DFT results

compound; space group; case; functional; binding energy of the lowest zero-momentum exciton [eV]; optical gap (lowest bright exciton) [eV]; refractive index at 589 nm including excitonic effects
ordered Mg0.8Zn0.2O; I4/mmm, no. 139; at 3 GPa; HSE06+BSE; 0.454; 5.309; 1.868